DFT results

With RPBE//rev-vdW-DF2, we obtain for the reaction MoO(CH3)* → MoO* + CH3* on Mo(110) (remark: this method puts whole depositions too far uphill) a surface reaction energy ΔE, each adsorbate in its own cell of 0.16 eV. With rev-vdW-DF2, we obtain for the reaction Ru(CH2CHCH2)2(cod)* → Ru(CH2CHCH2)(cod)* + CH2CHCH2* on Ru(0001) (cod: 1,5-cyclooctadiene) (remark: this method puts whole depositions too far uphill) a surface reaction energy ΔE, each adsorbate in its own cell of -2.39 eV.